| Formula | Symmetry | System | Functional | Result | measured |
|---|---|---|---|---|---|
| orthorhombic TiO$_{2}$ | Pnma, No. 62 | (010) slab, thickness t = 3.8 Å | PBEsol | valence band maximum below the vacuum level 7.84 eV | TiO2 (phase not stated): ionisation energy 7.3 eV |
| monoclinic Sn$_{2}$SiGe$_{3}$ | Cm, No. 8 | (010) slab, H-capped slab of thickness 4.2 Å | PBE | theoretical E$_{g}$^dir 1.997 eV | - |